First-principles data

At the DFT-PBEsol level, C15 LuRh2 (space group Fd-3m) shows a net magnetization of 0.00 Bohr magnetons per atom.